Calculated properties

Q: What does DFT (r2SCAN) give for Pt8InGa2 (C2/m)?
A: The dNN(Pt–Ga) is 2.53 Å and the dNN(Pt–In) is 2.72 Å.